DFT results

ordered GaSb0.5P0.5 [P-4m2] was studied in PBE, where its elastic Debye temperature equals 309.4 K.
BaSrHfTiO6 [Pmm2] was studied in PBE, where its elastic Debye temperature equals 486.2 K.
Within rigid-ion Morse (force field), Sc4MgZnO8 [F-43m] is found to have an elastic Debye temperature of 625.0 K.
ordered Sn0.5Si4.5C [Cm] was studied in PET-OMAD-S (machine-learned potential), where its elastic Debye temperature equals 358.3 K.
In3PAsSb [Imm2] was studied in PET-MAD-S 1.6 (machine-learned potential), where its elastic Debye temperature equals 233.3 K.
In2Ga3As3N2 [C2] was studied in PBEsol (remark: doubtful), where its elastic Debye temperature equals 339.7 K.
AgInTeSe [Pmm2] was studied in PBEsol, where its elastic Debye temperature equals 164.9 K.
Within MACE-MPA-0 (machine-learned potential), BaZrAl4Si4 [P2/m] is found to have an elastic Debye temperature of 377.1 K.
Within PBEsol+D3, Hg2ZnTe2S [Cm] is found to have an elastic Debye temperature of 168.4 K.
Ag4Br3Cl [Pm-3m] was studied in PBE, where its elastic Debye temperature equals 136.5 K.
Within PET-MAD-S 1.6 (machine-learned potential), ZnSiN2 [P21/c] is found to have an elastic Debye temperature of 667.6 K.
ordered HgSe0.5S0.5 [P-4m2] was studied in PET-MAD-S 1.6 (machine-learned potential), where its elastic Debye temperature equals 146.1 K.